- rhombohedral ScBiAlGaO6 in R3: PBEsol ε_s 27.1
- LaRhSi3 in I4mm, (100) surface, 6.4 Å film: r2SCAN (remark: doubtful) electronic DOS in a window of about ±0.2 eV centered on the Fermi energy 0.400 states/eV per atom
- InGaAlP3 in P3m1: HSE06@PBE theoretical maximum gap around the Fermi energy 1.784 eV, theoretical energy gap between occupied and unoccupied states 1.784 eV
- monoclinic Ni3Sn4 in C2/m, (001) face, 15.3 Å thick film: PW91 (remark: doubtful: it includes the strain energy of another functional's geometry) surface energy per unit area 0.84 J/m²
- CaGe, (001) thin film, t ≈ 8 Å, outermost Ca atoms replaced with Gd: r2SCAN theoretical E_g 0.00 eV
- orthorhombic Sn2SSe in Pmc21, 2D slab, 1-layer: rev-vdW-DF2 EA 3.40 eV
- tetragonal Ag2AlGaSe4 in I-4: PBEsol bulk elastic modulus 61 GPa
- rhombohedral CoNi in R-3m, (10-10) face, 5.6 Å thick film: optB88-vdW (remark: doubtful) magnetic moment 1.24 μ_B/atom
- ZnO in P42/mnm, (100) surface, 8.4 Å film: PBE average nearest-neighbor distance ⟨d_NN⟩ 1.918 Å, slab thickness between the outermost nuclei 6.180 Å, shortest interatomic distance d_min 1.871 Å
- rhombohedral ScZnAlO4 in R3m, (11-20) face, 8.0 Å thick film: HSEsol theoretical E_g 4.72 eV
- rhombohedral TiHfCN in R3m, (11-20) face, 4.7 Å thick film: PBE surface energy per unit area 3.20 J/m²
- tetragonal Sr2NbTiO6 in P4/mmm: PBEsol theoretical E_g 0.00 eV
- B2 YCu, (110) face, 14.7 Å thick film: PBEsol (remark: doubtful: it includes the strain energy of another functional's geometry) surface energy per unit area 1.19 J/m²
- tetragonal silicon carbide (SiC) in I-4m2, neutral Si vacancy (VSi), 32-atom supercell at +1% equibiaxial strain parallel to (001), Si-rich growth conditions: SevenNet-0 (machine-learned potential) E_form 7.76 eV
- milotaite (PdSbSe): r2SCAN electronic DOS in a window of about ±0.4 eV centered on the Fermi energy 0.375 states/eV per atom
- TlSe-type thallium indium disulfide in I4/mcm, (100) face, 7.7 Å thick film: r2SCAN EA 4.63 eV